First-principles data

formula, space group, theory, result
monoclinic Ac3Ir intermetallic, No. 12, anisotropic Eliashberg theory in PBEsol, superconducting temperature by anisotropic Eliashberg theory 1.0 K
monoclinic PbSnOF2, No. 12, the Bethe-Salpeter equation (on r2SCAN's bands), binding energy of the lowest singlet exciton by the Bethe-Salpeter equation 0.335 eV; height of the lowest singlet exciton above the lowest triplet 450.9 meV